- diffusion of the interstitial N along the (011) twin boundary in MnP-type NiSi: DFT (r2SCAN) (remark: not checked against measurements; some host atoms leave their sites in the lowest form) segregation energy referenced to the identical defect in bulk NiSi (negative values favor segregation) -0.48 eV